Calculated properties

Formula, Space group, Functional, Elastic Debye temperature θ_D [K]
BaMgSbH, P3m1, GGA-PBEsol, 261.4
CuGeBiTe, R3m, LDA, 188.3
RbTaSI2Cl2, C2, PET-OMAD-S (machine-learned potential), 113.2
YRuAl2, Cmcm, GGA-PBEsol, 316.3